- monoclinic HfO₂ [P2₁/c], complex formed by a Ta-for-Hf substitution and a Sc-for-Hf substitution, charge +1, spin 1/2, about C1 symmetry, nucleus: Hf with 7 O at 2.04 to 2.24 Å, 2.24 Å from the atom with the most spin: DD-PBE0 on HSE06 geometries (remark: the isotropic part lacks core polarization) ¹⁷⁷Hf Fermi contact hyperfine interaction -13.8 MHz, dipolar ¹⁷⁷Hf hyperfine coupling constant T (A∥ = a_iso + 2T) -0.64 MHz